crystal & case & functional & remark & activation energy from the adsorbed reactant [eV] \\
\hline
reaction Ru(Me-amd)2(CO)2* → Ru(CH3NC(CH3)NCH2)(Me-amd)(CO)2* + H* on Ru(0001) precovered with 10.1 H per nm² & 1.59 nm² cell, Me-amd: N,N'-dimethylacetamidinate & optB88-vdW//rev-vdW-DF2 & the same calculation in rev-vdW-DF2 missed its lab check on clean surfaces' barriers; the search may have missed a lower arrangement of the layer & 0.89 \\
breakdown of Si(CH₃)₂(OH) already adsorbed on molybdenum (110) into Si(CH₃)(OH)* and CH₃* & - & rev-vdW-DF2 & this method missed its lab check & 0.52 \\